| crystal | case | theory | remark | result |
|---|---|---|---|---|
| β-Si3N4(0001) with 6.0 NH2 and 6.0 NH per nm² | etch step (*N)2(*NH)Si(NH2) + FNO(g) → (*N)2(*NH)SiF + NH2(NO)(g) (FNO replacing NH2), 1.50 nm² cell | rev-vdW-DF2//r2SCAN+rVV10 | not checked against measurements | adsorption energy before reaction (negative if bound) -0.41 eV; energy of reaction between the separated reactants and the separated products -1.48 eV; reaction energy from the separated reactants to the adsorbed products, before desorption -1.94 eV; desorption energy of the gaseous reaction product 0.46 eV |
| SiO adsorbed on Si-terminated Mo5Si3(110) | - | detailed balance with unit sticking on rev-vdW-DF2 | this method missed its lab check on binding energies | log10 of the desorption rate constant in s⁻¹ at 200 °C -7.3; log10 of the desorption rate constant in s⁻¹ at 300 °C -3.2; log10 of the desorption rate constant in s⁻¹ at 400 °C -0.3 |